DFT results

| crystal | space group | theory | refractive index extrapolated to infinite wavelength | electronic dielectric constant | real refractive index (589 nm) | zero-frequency electronic birefringence Δn(0) | 589 nm birefringence | Abbe number Vd |
|---|---|---|---|---|---|---|---|---|
| BaHI | P4/nmm, No. 129 | r²SCAN+rVV10 shifted to the HSE06 gap | 2.05 | 4.22 | 2.12 | 0.001 | 0.003 | 22 |